Computed values

- fluorinated wurtzite ZnO(10-10) with 11.9 F per nm², surface Zn atom (bonded to 2 F and O, and to Cl of the adsorbate; 1.3 Å below the adsorbate-free surface's top heavy atom) beside reacted BCl3 (split into BCl2 (on O) and Cl (on Zn)), coverage 0.75 per nm²: PBEsol ΔSCF on r2SCAN+rVV10 geometries (remark: its lab check passed, but had no case like this; the surface is metastable, as it has a lower form; its calibration, in a metal, may not carry over; other products may be lower) Zn 2p3/2 core-level binding energy (CLBE, from the surface's pre-adsorption vacuum level, aligned to one measured peak) 1028.28 eV